Calculated properties

NaBeP (space group P4/nmm) by LAK -> hole mass (harmonic mean over directions) 0.406 m_e